First-principles data

Within DFT (PBEsol), Zn-substituted perovskite SrTiO3 (1 Zn on Sr sites per 4 formula units) (stress-free, space group Pm, pseudocubic axes a ≤ b ≤ c, single domain at 0 K and fixed strain) (remark: the same calculation in r2SCAN+rVV10 missed its lab check; the cell is polar, so this may be a frozen ferroelectric's response; omits the quantum motion that keeps real SrTiO3 non-polar) is found to have a secant permittivity along b between ±1 MV/cm of 90.0, a field-induced polarization along b at 1 MV/cm of 7.88 μC cm⁻² and a volumetric capacitive energy density at 1 MV cm⁻¹ along b of 3.67 J/cm³.